{"formula": "adsorbed NH2 on the Si-terminated (011) facet of IrSi (axes chosen so that b < a < c)", "xc": "rev-vdW-DF2", "d(N_ads–Si_surf), shortest [Å]": 1.72, "adsorbate N–H bond length [Å]": 1.02}
{"formula": "V8N", "sg": "P42/mnm", "case": "r2SCAN structure", "xc": "HSE06 + Boltzmann transport with a constant mean free path", "remark": "the same calculation in r2SCAN missed its lab check; so anisotropic that a polycrystal's value can lie far from the mean", "apparent Hall density at T = 295 K based on the magnitude of the average RH [×10²² cm⁻³]": 3.65, "Hall mobility per nm of mean free path at 295 K [cm²/Vs]": 1.72}
{"formula": "gaseous WO2Me", "case": "name: methyldioxotungsten", "xc": "binary-encounter-Bethe (BEB) theory on Hartree-Fock orbitals with an ωB97M-V threshold", "remark": "not checked against measurements; Hartree-Fock's electronic state may differ from DFT's", "total ionisation cross section σ_ion for 70 eV electrons [Å²]": 9.31, "total ionisation cross section σ_ion for 100 eV electrons [Å²]": 9.39, "total ionisation cross section σ_ion for 200 eV electrons [Å²]": 7.88, "total ionisation cross section σ_ion for 500 eV electrons [Å²]": 4.83, "total ionisation cross section σ_ion for 1000 eV electrons [Å²]": 2.99}
{"formula": "gas-phase reaction Mg(acac)2(NCMe) → Mg(acac)2 + MeCN", "case": "NCMe: acetonitrile, acac: acetylacetonato", "xc": "a collision-limit estimate on CCSD(T)//PBE0-D3(BJ)", "remark": "not checked against measurements", "log10 of the upper limit to the high-pressure-limit rate constant (s⁻¹) at 200 °C": 12.9}
{"formula": "C49-TiSi2", "xc": "r2SCAN + SOC", "remark": "not checked against measurements", "a-axis ρ₀λ figure of merit in the constant-mean-free-path approximation [×10⁻¹⁶ Ω m²]": 18.8, "(ρ₀λ)_b, constant mean free path [×10⁻¹⁶ Ω m²]": 42.2, "product of bulk resistivity and electron mean free path for current along c, with constant mean free path [×10⁻¹⁶ Ω m²]": 18.2, "directionally averaged resistivity–mean free path product, constant-λ approximation [×10⁻¹⁶ Ω m²]": 22.8}
{"formula": "SiH2OC(CF3)(CHC(CF3)(O)) adsorbed on Ir(111)", "xc": "rev-vdW-DF2", "remark": "a pose with a barely broken bond is lower; some starts fell apart, so it may be short-lived", "total net Bader charge summed over the adsorbate atoms [e]": -0.14, "change in work function due to adsorption of one adsorbate per 1.61 nm² [eV]": 0.18, "maximum harmonic vibrational wavenumber of the adsorbate [cm-1]": 3009}
{"formula": "an extra Al atom in organosilicate glass (SiCOH) with one methyl group to three Si", "case": "charge 0, mean over cells", "xc": "PBEsol on r2SCAN geometries", "remark": "not checked against measurements; the glass is a bond-switching model; a lower path may be missing", "diffusion barrier for 10 Å of travel starting at the global-minimum site [eV]": 1.94}
{"formula": "4H-SiC", "sg": "P6_3mc, no. 186", "case": "(P_Si + Vac_Si) complex, 4H polytype, charge -1, spin 1, on the hexagonal site of Si and the quasi-cubic site of Si, about Cs symmetry, nucleus: C with 4 Si at 1.88 to 1.91 Å, 2.95 Å from the atom with the most spin, mean of 2 alike", "xc": "PBEsol on HSE06 geometries", "A_iso(¹³C) [MHz]": 5.73, "dipolar ¹³C hyperfine coupling constant T (A∥ = a_iso + 2T) [MHz]": 2.92, "net unpaired spin inside the atomic Voronoi polyhedron [electrons]": 0.051}